Simulation summary

| Compound | System | Method | Result |
|---|---|---|---|
| EtSH adsorbed on Ge(111), with one H on each top Ge atom | intact molecule, surface coverage 0.80 nm^-2 | r2SCAN+rVV10 | shortest non-bonded adsorbate H to surface H distance 2.28 Å |
| H₂ at the CH₃-terminated Si(111) surface, one CH₃ per topmost Si | intact molecule, surface coverage 0.87 nm^-2 | r2SCAN+rVV10 | shortest non-bonded adsorbate H to surface H distance 2.73 Å; largest change in H-H bond length on adsorption 0.001 Å |